## amorphous HfO<sub>2</sub> at 6.7 OH·nm⁻² bearing the O-Ru(C<sub>6</sub>H<sub>6</sub>)(chd·H)* species left when Ru(C<sub>6</sub>H<sub>6</sub>)(chd) reacts with O-H* and the H goes onto the chd ring, reaction Ru(C6H6)(chd·H)* + H2 → RuH(C6H6)(chd·H)* + H* (with that H on an atom that held the fragment), 1.19 nm² surface unit cell
optB88-vdW//r²SCAN+rVV10 results
remark: not checked against measurements; one patch of a glass that a learned potential made
ΔE<sub>rxn</sub> (separated reactants → adsorbed products): 0.62 eV

## amorphous SiO<sub>2</sub> with 4.1×10¹⁴ OH/cm², reaction C8H18O3P* + H2O → OctPO3H2 + OH* at a full inhibitor layer of octylphosphonic acid (bound by OctPO3H2 + OH* → PC8H18O3* + H2O; 4.1 per nm²), 1.45 nm² surface unit cell
HSE06-D3(BJ)//r²SCAN+rVV10 results
remark: r2SCAN+rVV10 missed its lab check on layers' densities and losses; one patch of a glass that a learned potential made; the reference surface relaxed to a lower form; the slab has a lower form
ΔE<sub>rxn</sub> (separated reactants → adsorbed products): -0.26 eV
reaction energy between isolated reactants and isolated products: 1.17 eV
E<sub>des</sub> of the gaseous product: 1.43 eV